First-principles data

Calculations on BaIn2O4 (P21/m) with DFT (r2SCAN) yield a shortest distance from In to its first shell of neighbours of 2.157 Å and a longest distance from In to its first shell of neighbours of 2.266 Å.

With DFT (r2SCAN), we obtain for In6AgCuNi4 (P2/m, #10) a shortest distance from In to its first shell of neighbours of 2.629 Å and a longest distance from In to its first shell of neighbours of 3.208 Å.